We ran PET-MAD-S 1.6+D3(BJ) (machine-learned potential) on Pd$_{3}$V$_{2}$S$_{8}$ (space group P$\bar{3}$m1) (remark: doubtful: it relaxed to a cell whose proportions differ from the given one's by over 8%) and found that its lowest Γ-point phonon frequency excluding acoustic modes (imaginary reported as negative) is 79.02 cm-1. When Zr$_{4}$RhGa (space group I422) is calculated with PET-OMat-S (machine-learned potential), the lowest Γ-point phonon frequency excluding acoustic modes (imaginary reported as negative) is 67.53 cm-1. When TaNb$_{5}$Mo$_{6}$ (space group Immm) is calculated with MACE-MPA-0 (machine-learned potential), the lowest Γ-point phonon frequency excluding acoustic modes (imaginary reported as negative) is 122.7 cm-1. We ran PET-OMAD-S (machine-learned potential) on Pb$_{3}$Sn$_{2}$S$_{4}$Se (space group I4mm) and found that its lowest Γ-point phonon frequency excluding acoustic modes (imaginary reported as negative) is -62.15 cm-1. We ran DFT (PBEsol) on Y$_{4}$N$_{2}$S$_{2}$Se (space group C2/m) and found that its lowest Γ-point phonon frequency excluding acoustic modes (imaginary reported as negative) is 102.7 cm-1. We ran DFT (PBEsol) on Pd3In2Sb (space group Cmcm) and found that its lowest Γ-point phonon frequency excluding acoustic modes (imaginary reported as negative) is 63.72 cm-1. When Sn$_{2}$GeSi (space group P2$_{1}$/m) is calculated with SevenNet-0+D3(BJ) (machine-learned potential), the lowest Γ-point phonon frequency excluding acoustic modes (imaginary reported as negative) is 39.63 cm-1. We ran DFT (PBEsol) on AuInSn (space group F$\bar{4}$3m) and found that its lowest Γ-point phonon frequency excluding acoustic modes (imaginary reported as negative) is 114.0 cm-1. When Ba$_{2}$Au$_{2}$Sn (space group Immm) is calculated with DFT (PBEsol), the lowest Γ-point phonon frequency excluding acoustic modes (imaginary reported as negative) is 51.73 cm-1. When MgAg$_{4}$Al$_{2}$ (space group R$\bar{3}$m) is calculated with PET-OMat-S (machine-learned potential), the lowest Γ-point phonon frequency excluding acoustic modes (imaginary reported as negative) is 54.68 cm-1. When Ca5PdAg4 (space group P4/mmm) is calculated with PET-OMAD-S (machine-learned potential), the lowest Γ-point phonon frequency excluding acoustic modes (imaginary reported as negative) is 39.19 cm-1. When RuCuZn$_{2}$ (space group R$\bar{3}$m) is calculated with SevenNet-l3i5 (machine-learned potential), the lowest Γ-point phonon frequency excluding acoustic modes (imaginary reported as negative) is 64.07 cm-1. We ran PET-MAD-S 1.6 (machine-learned potential) on Zr$_{4}$PtSi (space group P4/mcc) and found that its lowest Γ-point phonon frequency excluding acoustic modes (imaginary reported as negative) is 93.12 cm-1. We ran MACE-MPA-0+D3(BJ) (machine-learned potential) on Cd$_{3}$Zn$_{2}$SSe$_{4}$ (space group R3m) and found that its lowest Γ-point phonon frequency excluding acoustic modes (imaginary reported as negative) is 20.62 cm-1. When CaZn$_{2}$GaAl (space group Imm2) is calculated with MACE-MPA-0 (machine-learned potential), the lowest Γ-point phonon frequency excluding acoustic modes (imaginary reported as negative) is 84.67 cm-1. We ran PET-OMat-S (machine-learned potential) on TiTa$_{2}$Si$_{2}$ (space group P4/mbm) and found that its lowest Γ-point phonon frequency excluding acoustic modes (imaginary reported as negative) is 96.99 cm-1. When RbLi2InCl6 (space group R-3) is calculated with DFT (PBEsol), the lowest Γ-point phonon frequency excluding acoustic modes (imaginary reported as negative) is 46.86 cm-1. We ran PET-OMat-S (machine-learned potential) on MoCoNi$_{2}$ (space group I4/mmm) and found that its lowest Γ-point phonon frequency excluding acoustic modes (imaginary reported as negative) is 170.5 cm-1. When Mg2CdZn2Se5 (space group Imm2) is calculated with DFT (PBEsol), the lowest Γ-point phonon frequency excluding acoustic modes (imaginary reported as negative) is 43.68 cm-1. We ran EAM (force field) on Ti$_{2}$Cu$_{3}$Al (space group Cmmm) (remark: doubtful: it relaxed to a cell whose proportions differ from the given one's by over 8%) and found that its lowest Γ-point phonon frequency excluding acoustic modes (imaginary reported as negative) is -54.87 cm-1. We ran DFT (PBEsol) on orthorhombic perovskite YGaO$_{3}$ and found that its lowest Γ-point phonon frequency excluding acoustic modes (imaginary reported as negative) is 102.8 cm-1. When MgPt$_{2}$Al (space group I4/mmm) is calculated with PET-OMat-S (machine-learned potential), the lowest Γ-point phonon frequency excluding acoustic modes (imaginary reported as negative) is 65.58 cm-1. We ran PET-OMat-S (machine-learned potential) on Ni$_{2}$AgSn (space group Ama2) and found that its lowest Γ-point phonon frequency excluding acoustic modes (imaginary reported as negative) is 39.98 cm-1. When Sc$_{2}$AgGa$_{2}$ (space group C2/m) is calculated with DFT (PBEsol), the lowest Γ-point phonon frequency excluding acoustic modes (imaginary reported as negative) is 68.95 cm-1. We ran DFT-LDA on SrCoNi$_{2}$ (space group R$\bar{3}$m) and found that its lowest Γ-point phonon frequency excluding acoustic modes (imaginary reported as negative) is 75.75 cm-1. When WFePt$_{2}$ (space group P4/mmm) is calculated with EAM (force field), the lowest Γ-point phonon frequency excluding acoustic modes (imaginary reported as negative) is 69.21 cm-1. When Ir$_{2}$AuSi$_{2}$ (space group I4/mmm) is calculated with PET-OMAD-S (machine-learned potential), the lowest Γ-point phonon frequency excluding acoustic modes (imaginary reported as negative) is 100.2 cm-1. We ran PET-OMat-S (machine-learned potential) on V$_{4}$AlSe$_{8}$ (space group F$\bar{4}$3m) and found that its lowest Γ-point phonon frequency excluding acoustic modes (imaginary reported as negative) is 89.98 cm-1. When Au$_{6}$InSn$_{3}$ (space group Cmc2$_{1}$) is calculated with DFT (PBEsol), the lowest Γ-point phonon frequency excluding acoustic modes (imaginary reported as negative) is 15.74 cm-1. We ran DFT (PBEsol) on Mg$_{5}$LaAg$_{4}$ (space group P4/mmm) and found that its lowest Γ-point phonon frequency excluding acoustic modes (imaginary reported as negative) is 49.55 cm-1. We ran PET-OMAD-S (machine-learned potential) on Sr3AuIn3Ge2 (space group P-62m) and found that its lowest Γ-point phonon frequency excluding acoustic modes (imaginary reported as negative) is 71.52 cm-1. When Rh$_{2}$Ni$_{3}$ (space group R$\bar{3}$m) is calculated with r2SCAN meta-GGA (remark: doubtful), the lowest Γ-point phonon frequency excluding acoustic modes (imaginary reported as negative) is 77.71 cm-1.